r2SCAN run on hexagonal WIrB4 (tungsten iridium boride) (P-6m2) finished: B0 = 316 GPa
r2SCAN run on rhombohedral Mg2Ni3In2 intermetallic (R3m) finished: B0 = 98 GPa